Q: What does HSE06 give for orthorhombic Sr2La6Cu3TiO16 [Cmmm]?
A: The sizes of the largest moments within atomic spheres (Cu) is 0.71 μB.

Q: What does HSE06 give for orthorhombic Mg3Co2O7 [Cmc21]?
A: The sizes of the largest moments within atomic spheres (Co) is 1.02 μB.